First-principles data

compound & space group & system & functional & remark & result \\
\hline
Li2O2 & P-6m2 & holes & r²SCAN+SOC & - & thermoelectric power at room temperature and a carrier density of 1e+18 cm⁻³ 682 uV/K; thermoelectric power at room temperature and a carrier density of 1e+19 cm⁻³ 484 uV/K; thermoelectric power at room temperature and a carrier density of 1e+20 cm⁻³ 291 uV/K; thermoelectric power at room temperature and a carrier density of 1e+21 cm⁻³ 121 uV/K \\
matlockite-type lead fluoride iodide & - & negative charge carriers (e⁻) & r²SCAN+SOC & - & thermoelectric power at room temperature and a carrier density of 1e+18 cm⁻³ -388 uV/K; thermoelectric power at room temperature and a carrier density of 1e+19 cm⁻³ -200 uV/K; thermoelectric power at room temperature and a carrier density of 1e+20 cm⁻³ -63 uV/K \\
ZrP₂O₆F₂ & No. 164 & p-type carriers & r²SCAN+SOC & - & thermoelectric power at room temperature and a carrier density of 1e+18 cm⁻³ 652 uV/K; thermoelectric power at room temperature and a carrier density of 1e+19 cm⁻³ 454 uV/K; thermoelectric power at room temperature and a carrier density of 1e+20 cm⁻³ 258 uV/K; thermoelectric power at room temperature and a carrier density of 1e+21 cm⁻³ 78 uV/K \\
vanadium diarsenide (VAs₂) & No. 12 & p-type carriers & HSE06+SOC & - & thermoelectric power at room temperature and a carrier density of 1e+18 cm⁻³ -22 uV/K; thermoelectric power at room temperature and a carrier density of 1e+19 cm⁻³ -22 uV/K; thermoelectric power at room temperature and a carrier density of 1e+20 cm⁻³ -12 uV/K; thermoelectric power at room temperature and a carrier density of 1e+21 cm⁻³ 35 uV/K \\
BaGa₂(P₂O₇)₂ & No. 2 & p-type carriers & HSE06+SOC & - & thermoelectric power at room temperature and a carrier density of 1e+18 cm⁻³ 712 uV/K; thermoelectric power at room temperature and a carrier density of 1e+19 cm⁻³ 514 uV/K; thermoelectric power at room temperature and a carrier density of 1e+20 cm⁻³ 316 uV/K; thermoelectric power at room temperature and a carrier density of 1e+21 cm⁻³ 126 uV/K \\
Y₃In₃ZrSe₈ & No. 166 & negative charge carriers (e⁻) & r²SCAN+SOC & The undoped crystal's own electrons and holes change the coefficient by 10 μV/K or more up to 10¹⁸ per cm³ at 300 K, up to 10¹⁹ at 600 K and up to 10²⁰ at 900 K, and the second set's often at heavier doping and lower temperature too. Those values, of which some even have their sign reversed, hang on the gap, and on giving electrons and holes the same relaxation time. r2SCAN usually makes a gap too narrow. HSE06 gives these bands a gap of 0.48 eV & thermoelectric power at room temperature and a carrier density of 1e+18 cm⁻³ -398 uV/K; thermoelectric power at room temperature and a carrier density of 1e+19 cm⁻³ -318 uV/K; thermoelectric power at room temperature and a carrier density of 1e+20 cm⁻³ -133 uV/K; thermoelectric power at room temperature and a carrier density of 1e+21 cm⁻³ -41 uV/K \\
tantalum monoarsenide (TaAs) & No. 109 & p-type carriers & r²SCAN+SOC & The undoped crystal's own electrons and holes change the coefficient by 10 μV/K or more up to 10²⁰ per cm³ at 300 K, up to 10²⁰ at 600 K and up to 10²¹ at 900 K, and the second set's often at heavier doping and lower temperature too. Those values, of which some even have their sign reversed, hang on the overlap, and on giving electrons and holes the same relaxation time. r2SCAN can close a real gap. HSE06 gives these bands no gap & thermoelectric power at room temperature and a carrier density of 1e+18 cm⁻³ 6 uV/K; thermoelectric power at room temperature and a carrier density of 1e+19 cm⁻³ 20 uV/K; thermoelectric power at room temperature and a carrier density of 1e+20 cm⁻³ 68 uV/K; thermoelectric power at room temperature and a carrier density of 1e+21 cm⁻³ 31 uV/K \\
Mg2Si5N8 & Cc & holes & r²SCAN+SOC & - & thermoelectric power at room temperature and a carrier density of 1e+18 cm⁻³ 689 uV/K; thermoelectric power at room temperature and a carrier density of 1e+19 cm⁻³ 491 uV/K; thermoelectric power at room temperature and a carrier density of 1e+20 cm⁻³ 294 uV/K; thermoelectric power at room temperature and a carrier density of 1e+21 cm⁻³ 112 uV/K \\
wurtzite-stannite Cu₂CdSiS₄ & - & p-type carriers & r²SCAN+SOC & - & thermoelectric power at room temperature and a carrier density of 1e+18 cm⁻³ 542 uV/K; thermoelectric power at room temperature and a carrier density of 1e+19 cm⁻³ 347 uV/K; thermoelectric power at room temperature and a carrier density of 1e+20 cm⁻³ 176 uV/K; thermoelectric power at room temperature and a carrier density of 1e+21 cm⁻³ 83 uV/K \\
Ba₃Ag₂S₄ & No. 12 & negative charge carriers (e⁻) & r²SCAN+SOC & - & thermoelectric power at room temperature and a carrier density of 1e+18 cm⁻³ -378 uV/K; thermoelectric power at room temperature and a carrier density of 1e+19 cm⁻³ -198 uV/K; thermoelectric power at room temperature and a carrier density of 1e+20 cm⁻³ -108 uV/K; thermoelectric power at room temperature and a carrier density of 1e+21 cm⁻³ -24 uV/K \\
BeAs2 & P21/c & holes & HSE06+SOC & - & thermoelectric power at room temperature and a carrier density of 1e+18 cm⁻³ 487 uV/K; thermoelectric power at room temperature and a carrier density of 1e+19 cm⁻³ 292 uV/K; thermoelectric power at room temperature and a carrier density of 1e+20 cm⁻³ 114 uV/K; thermoelectric power at room temperature and a carrier density of 1e+21 cm⁻³ 28 uV/K \\
Au₂SeS & No. 8 & p-type carriers & r²SCAN+SOC & The undoped crystal's own electrons and holes change the coefficient by 10 μV/K or more up to 10¹⁸ per cm³ at 300 K, up to 10¹⁹ at 600 K and up to 10²⁰ at 900 K, and the second set's often at heavier doping and lower temperature too. Those values, of which some even have their sign reversed, hang on the gap, and on giving electrons and holes the same relaxation time. r2SCAN usually makes a gap too narrow. HSE06 gives these bands a gap of 0.55 eV & thermoelectric power at room temperature and a carrier density of 1e+18 cm⁻³ 409 uV/K; thermoelectric power at room temperature and a carrier density of 1e+19 cm⁻³ 346 uV/K; thermoelectric power at room temperature and a carrier density of 1e+20 cm⁻³ 163 uV/K; thermoelectric power at room temperature and a carrier density of 1e+21 cm⁻³ 44 uV/K \\